{"formula": "Al2MnO4 spinel", "sg": "Fd-3m", "xc": "r²SCAN", "remark": "doubtful", "directional harmonic mean hole mass ⟨1/mh*⟩⁻¹ [m₀]": 2.342}